{"compound": "TiO2(101) (anatase, clean surface)", "system": "ordered monolayer of the alcohol C18H38O (R-OH → RO* + H*, R = octadecyl, H* on a surface anion), 3.45 × 10¹⁴ molecules/cm², 2 per cell", "method": "rev-vdW-DF2", "remark": "this kind of calculation missed its lab check; such tilts were far too large; protons moved, so the layer isn't quite the equation's product", "average chain tilt angle with respect to the surface normal [°]": 51.5}
{"compound": "adsorbate-free Cu2O(111)", "system": "ordered monolayer of the sulfonic acid C4H10O3S (R-SO3H → RSO3* + H*, R = butyl, H* on a surface anion), 4.84 × 10¹⁴ molecules/cm², 3 per cell", "method": "rev-vdW-DF2", "remark": "this kind of calculation missed its lab check; such tilts were far too large; a non-stoichiometric surface may be more stable; not every molecule is bonded to the surface; protons moved, so the layer isn't quite the equation's product; includes a rearrangement of the surface", "average chain tilt angle with respect to the surface normal [°]": 15.3}
{"compound": "unmodified tungsten (110)", "system": "ordered monolayer of the thiol C12H23F3S (R-SH → RS* + ½ H2, R = 12,12,12-trifluorododecyl), 4.04 × 10¹⁴ molecules/cm², 2 per cell", "method": "rev-vdW-DF2", "remark": "this kind of calculation missed its lab check; such tilts were far too large", "average chain tilt angle with respect to the surface normal [°]": 43}
{"compound": "unmodified copper (100)", "system": "ordered monolayer of the phosphonic acid C8H19O3P (R-PO(OH)2 → RPO3H* + ½ H2, R = octyl), 4.51 × 10¹⁴ molecules/cm², 2 per cell", "method": "rev-vdW-DF2", "remark": "this kind of calculation missed its lab check; such tilts were far too large", "average chain tilt angle with respect to the surface normal [°]": 38}
{"compound": "pristine (0001) face of the α polymorph of Al2O3", "system": "ordered monolayer of the amine C8H19N (R-NH2 → RNH2*, R = octyl), 3.41 × 10¹⁴ molecules/cm², 2 per cell", "method": "rev-vdW-DF2", "remark": "this kind of calculation missed its lab check; such tilts were far too large", "average chain tilt angle with respect to the surface normal [°]": 52.5}
{"compound": "bare Mo(110)", "system": "ordered monolayer of the thiol C12H10S (R-SH → RS* + ½ H2, R = biphenyl-4-yl), 4.77 molecules per nm², 2 per cell", "method": "rev-vdW-DF2", "remark": "this kind of calculation missed its lab check; such tilts were far too large", "average chain tilt angle with respect to the surface normal [°]": 14.5}
{"compound": "(0001) plane of low quartz (α-SiO2) with a silanol number of 9.7 OH/nm² (all geminal)", "system": "ordered monolayer of the aminosilane C14H16F17NSi (O-H* + R-SiMe2(NMe2) → O-SiMe2R* + HNMe2, R = 1H,1H,2H,2H-perfluorodecyl), 1.95 × 10¹⁴ molecules/cm², 2 per cell", "method": "rev-vdW-DF2", "remark": "this kind of calculation missed its lab check; such tilts were far too large", "average chain tilt angle with respect to the surface normal [°]": 56.5}
{"compound": "bare monoclinic HfO2(001)", "system": "ordered monolayer of the carboxylic acid C7H6O2 (R-COOH → RCOO* + H*, R = phenyl, H* on a surface anion), 3.79 molecules per nm², 2 per cell", "method": "rev-vdW-DF2", "remark": "this kind of calculation missed its lab check; such tilts were far too large; includes a rearrangement of the surface", "average chain tilt angle with respect to the surface normal [°]": 30}
{"compound": "bare Ru(0001)", "system": "ordered monolayer of the phosphonic acid C8H19O3P (R-PO(OH)2 → RPO3* + H2, R = octyl), 4.54 molecules per nm², 2 per cell", "method": "rev-vdW-DF2", "remark": "this kind of calculation missed its lab check; such tilts were far too large", "average chain tilt angle with respect to the surface normal [°]": 37.5}
{"compound": "Si(111):H (1 H per topmost Si)", "system": "ordered monolayer of the alkene C8H8 (Si-H* + R-CH=CH2 → Si-CH2CH2R*, R = phenyl), 3.13 × 10¹⁴ molecules/cm², 2 per cell", "method": "rev-vdW-DF2", "remark": "this kind of calculation missed its lab check; such tilts were far too large", "average chain tilt angle with respect to the surface normal [°]": 17.5}
{"compound": "bare TiN(100)", "system": "ordered monolayer of the phosphonic acid C4H11O3P (R-PO(OH)2 → RPO3H* + ½ H2, R = butyl), 4.48 molecules per nm², 2 per cell", "method": "rev-vdW-DF2", "remark": "this kind of calculation missed its lab check; such tilts were far too large", "average chain tilt angle with respect to the surface normal [°]": 37}